Compound & Space group & Case & Functional & Theoretical smallest direct gap [eV] \\
\hline
CdZn4SSe4 & I-4m2 & (100) surface, 6.0 Å film & HSE12 & 2.875 \\
(010)-oriented TlLi₂Cl₃ surface & #71 & 7.7 Å thin film & HISS & 4.806 \\